First-principles data

cubic BaCl2 [Fm-3m] was studied in r2SCAN+rVV10, where its mass density equals 3.57 g/cc, its E_compound − E_competing phases equals 15 meV/atom and its atomization energy per atom equals 4.63 eV atom⁻¹. In the lab, BaCl2 (Pnma) shows a cohesive energy of 305.5 kcal/mol, or 4.416 eV per atom (experimental atomization energy per formula unit). In the lab, BaCl2 (orthorhombic C23, Pnma) shows a density of 3.888 g/cm³. Within r2SCAN, 3R β-copper(I) thiocyanate [R3m, No. 160] is found to have a mass density of 2.98 g/cc, an E_compound − E_competing phases of 286 meV/atom and an atomization energy per atom of 4.68 eV atom⁻¹. In the lab, CuSCN (phase not stated) shows a density of 2843 kg/m³ (298 K). Within r2SCAN, potassium lutetium sulfide (KLuS2) [R-3m, No. 166] is found to have a mass density of 4.68 g/cc, an E_compound − E_competing phases of -185 meV/atom and an atomization energy per atom of 4.91 eV atom⁻¹. Pt3GeSi5 [Imm2] was studied in r2SCAN, where its mass density equals 9.01 g/cc, its atomization energy per atom equals 5.30 eV atom⁻¹ and its total DOS at the Fermi energy equals 0.256 per eV per atom. NaBaAgZn intermetallic [R3m, No. 160] was studied in r2SCAN, where its mass density equals 4.56 g/cc, its E_compound − E_competing phases equals 108 meV/atom, its atomization energy per atom equals 1.96 eV atom⁻¹ and its total DOS at the Fermi energy equals 0.53 per eV per atom. SiOTe [Cmc2_1, No. 36] was studied in r2SCAN+rVV10, where its mass density equals 3.96 g/cc, its E_compound − E_competing phases equals 128 meV/atom and its atomization energy per atom equals 4.83 eV atom⁻¹. potassium calcium carbonate fluoride (KCa(CO3)F) [P-6m2, No. 187] was studied in r2SCAN, where its mass density equals 2.64 g/cc, its E_compound − E_competing phases equals 0 meV/atom and its atomization energy per atom equals 5.47 eV atom⁻¹. Within r2SCAN+rVV10, MgRbSbCl6 [F-43m, No. 216] is found to have a mass density of 2.75 g/cc, an E_compound − E_competing phases of 113 meV/atom and an atomization energy per atom of 3.14 eV atom⁻¹.